formula & space group & method & remark & density of states within about 0.2 eV of the Fermi level [states/eV per atom] & spin polarisation near the Fermi level [%] & largest spin moment on one atom [μB] \\
\hline
MnPt2Cu6 & C2/m & r2SCAN+rVV10 & not the ground state & 0.324 & -7.23 & 3.979 \\